First-principles data

hydroxyl-covered monoclinic ZrO₂(1̄11) with a bridging OH density of 4.5 × 10¹⁴ cm⁻², Zr atom (in C9H24N3Zr; bonded to 3 N, and to 2 O of the surface) of the adsorbed product of the step O-H* + Zr(NEtMe)4 → O-Zr(NEtMe)3* + HNEtMe, adsorbed at a surface density of 0.75 × 10¹⁴ per cm² | HSE06 ΔSCF on r2SCAN+rVV10 geometries (remark: not checked against measurements; the product may have lower forms; less sure for a transition metal in a compound) | core-level Zr 3d5/2 binding-energy shift (relative to Zr bonded to 4 N in gaseous Zr(NEtMe)4): 0.12 eV
α-cristobalite SiO₂(101) with 4.9 Q³ silanols/nm², Zr atom (in C9H17N2Zr; bonded to 2 N and 5 C, and to O of the surface) of the adsorbed product of the step O-H* + ZrCp(NMe2)3 → O-Zr(C5H5)(NMe2)2* + HNMe2, adsorbed at a surface density of 0.61 × 10¹⁴ per cm² | r2SCAN ΔSCF on r2SCAN+rVV10 geometries (remark: not checked against measurements; the product may have lower forms; less sure for a transition metal in a compound) | core-level Zr 3d5/2 binding-energy shift (relative to Zr bonded to 3 N and 5 C in gaseous ZrCp(NMe2)3): 0.96 eV | initial-state part of the Zr 3d5/2 shift (relative to Zr bonded to 3 N and 5 C in gaseous ZrCp(NMe2)3): 1.35 eV | final-state (screening) part of the Zr 3d5/2 shift (relative to Zr bonded to 3 N and 5 C in gaseous ZrCp(NMe2)3): -0.39 eV
Ir(111)-(2×2)-O (θ = 1/4, fcc sites), Zr atom (bonded to 4 Cl, and to O and Ir of the surface) of intact adsorbed ZrCl4, adsorbed at a surface density of 0.98 × 10¹⁴ per cm² | r2SCAN ΔSCF on r2SCAN+rVV10 geometries (remark: not checked against measurements; less sure for a transition metal in a compound) | core-level Zr 3d5/2 binding-energy shift (relative to Zr bonded to 4 Cl in gaseous ZrCl4, after adding the adsorbate-free surface's work function): -2.59 eV | initial-state part of the Zr 3d5/2 shift (relative to Zr bonded to 4 Cl in gaseous ZrCl4, after adding the adsorbate-free surface's work function): 0.06 eV | final-state (screening) part of the Zr 3d5/2 shift (relative to Zr bonded to 4 Cl in gaseous ZrCl4, after adding the adsorbate-free surface's work function): -2.65 eV
clean TiN(100), Zr atom (bonded to 4 N, and to N of the surface) of intact adsorbed Zr(NMe2)4, adsorbed at a surface density of 0.86 × 10¹⁴ per cm² | RPBE ΔSCF on r2SCAN+rVV10 geometries (remark: not checked against measurements; less sure for a transition metal in a compound) | core-level Zr 3d5/2 binding-energy shift (relative to Zr bonded to 4 N in gaseous Zr(NMe2)4, after adding the adsorbate-free surface's work function): -2.08 eV
Si-terminated bare CoSi₂(111) surface (outermost trilayer Si-Co-Si), Zr atom (bonded to 3 N and 5 C) of intact adsorbed ZrCp(NMe2)3, adsorbed at a surface density of 0.91 × 10¹⁴ per cm² | r2SCAN ΔSCF on r2SCAN+rVV10 geometries (remark: not checked against measurements; less sure for a transition metal in a compound) | core-level Zr 3d5/2 binding-energy shift (relative to Zr bonded to 3 N and 5 C in gaseous ZrCp(NMe2)3, after adding the adsorbate-free surface's work function): 0.89 eV | initial-state part of the Zr 3d5/2 shift (relative to Zr bonded to 3 N and 5 C in gaseous ZrCp(NMe2)3, after adding the adsorbate-free surface's work function): 3.72 eV | final-state (screening) part of the Zr 3d5/2 shift (relative to Zr bonded to 3 N and 5 C in gaseous ZrCp(NMe2)3, after adding the adsorbate-free surface's work function): -2.83 eV
(0001) face of beta-Si₃N₄ bearing 6.0 NH₂ and 6.0 NH species per square nanometre, Zr atom (in Cl2H2NZr; bonded to N and 2 Cl, and to 4 N of the surface) of the adsorbed product of the step N-ZrCl3* + NH3 → N-ZrCl2(NH2)* + HCl (earlier: ZrCl4 binds at N-H and loses Cl as HCl), adsorbed at a surface density of 0.67 × 10¹⁴ per cm² | r2SCAN ΔSCF on r2SCAN+rVV10 geometries (remark: not checked against measurements; the product may have lower forms; less sure for a transition metal in a compound) | core-level Zr 3d5/2 binding-energy shift (relative to Zr bonded to 4 Cl in gaseous ZrCl4): -4.38 eV | initial-state part of the Zr 3d5/2 shift (relative to Zr bonded to 4 Cl in gaseous ZrCl4): -3.05 eV | final-state (screening) part of the Zr 3d5/2 shift (relative to Zr bonded to 4 Cl in gaseous ZrCl4): -1.33 eV
clean Ru(0001), Zr atom (bonded to 4 Cl, and to Ru of the surface) of intact adsorbed ZrCl4, adsorbed at a surface density of 0.99 × 10¹⁴ per cm² | PBEsol ΔSCF on r2SCAN+rVV10 geometries (remark: not checked against measurements; less sure for a transition metal in a compound) | core-level Zr 3d5/2 binding-energy shift (relative to Zr bonded to 4 Cl in gaseous ZrCl4, after adding the adsorbate-free surface's work function): -3.84 eV